Simulation summary

With DFT-HSE06, we obtain for LiCdInI$_{3}$Br in No. 62 a computed band gap of 2.59 eV. Calculations on Li$_{3}$In$_{17}$N$_{18}$ (lithium indium nitride) in No. 8 with DFT-HSE06 yield a computed band gap of 0.82 eV.